Crystal; Symmetry; Case; experimental value; Functional; Remark; Result
V2Ir3Zn; P4/mmm; -; -; DFT-r2SCAN; -; mean density of states in a window of roughly ±0.2 eV centred on E_F 0.855 states/eV per atom
HfTi2Te6; P-31m; -1.2% biaxial strain in the (0001) plane; -; r²SCAN+D3(BJ); -; strain perpendicular to the (0001) plane 0.821 %
Co3Pd5; Pmm2; -; -; DFT-HSE06; doubtful: the cell isn't fully relaxed; "mean density of states in a window of roughly ±0.2 eV centred on E_F 0.380 states/eV per atom; spin polarization around the Fermi energy -31.26 %; maximum local spin moment 2.425 Bohr magnetons"
rhombohedral AgInS2; R-3m; under 8 GPa pressure; AgInS2 (chalcopyrite, I-42d) at ambient pressure: band gap = 1.87 eV (direct); DFT-HSE06; -; theoretical energy band gap 0.83 eV
monoclinic Ba2GeS3; C2/c; -; -; DFT-r2SCAN; -; average volume per atom 29.6 A^3/atom
hexagonal Cu6Y2Zr; P6/mmm; -; -; PET-OMat-S (machine-learned potential); -; "VRH shear modulus G 18.66 GPa; Young's modulus (Voigt–Reuss–Hill average) 52.09 GPa; C11 137.8 GPa; C12 102.4 GPa; C13 68.39 GPa; C33 75.74 GPa"
trigonal C4Mo2SiTi; P3m1; -; -; DFT-PBEsol; -; "mean density of states in a window of roughly ±0.2 eV centred on E_F 0.514 states/eV per atom; VRH shear modulus G 53.55 GPa; Young's modulus (Voigt–Reuss–Hill average) 148.2 GPa; C11 297.4 GPa; C12 156.4 GPa; C13 166.7 GPa"
rhombohedral C2KO6Tl; R-3; -; -; DFT-PBEsol; -; average volume per atom 13.9 A^3/atom
La3Ru2Zn4; C2/m; -; -; PET-OMat-S (machine-learned potential); -; "VRH shear modulus G 20.11 GPa; Young's modulus (Voigt–Reuss–Hill average) 54.33 GPa; ν_H 0.351; speed of sound (longitudinal, polycrystalline) 3.463 km s⁻¹; polycrystalline transverse sound velocity 1.661 km s⁻¹; Debye temperature from elastic constants 197.6 K"
monoclinic Ag3CrF7; Cm; -; -; DFT-PBEsol; -; average distance from the Cr site to its 6 nearest neighbors 1.847 Å
monoclinic Ag6CsRbTe4; C2/m; -0.8% uniaxial strain parallel to [001]; -; DFT-PBEsol; -; "strain energy 0.105 meV/atom; applied uniaxial stress (σ > 0 for tension) -0.114 GPa"
trigonal AlAsIn3P3; P3m1; biaxial ε_∥ = -0.75%, (0001) plane; -; DFT-PBEsol; -; "harmonic mean of the directional hole effective masses 0.158 m_e; strain energy 1.265 meV/atom; mean in-plane stress (negative in compression) -1.088 GPa"
tetragonal BiNiPd6; P4/mmm; -; -; DFT-r2SCAN; doubtful; average volume per atom 15.7 A^3/atom
rhombohedral CaO6Sb2V; R3; -; -; DFT-r2SCAN; -; theoretical band gap on the k-point mesh, which may exceed the true gap (0 if below 0.1 eV) 0.43 eV
Li2MgGe; F-43m; -; -; PBEsol0; -; theoretical direct gap E_g,dir 2.726 eV
monoclinic Sc8Se9Te3; C2; biaxial ε_∥ = +3%, (010) plane; -; DFT-HSE06; -; "unit cell dimension a 11.44 Å; lattice parameter b 7.725 Å; c lattice constant 13.32 Å; crystallographic density D_x 4.516 g/cm3; mean nearest-neighbour distance 2.718 Å; minimum first-shell coordination distance d_min of Te 2.868 Å"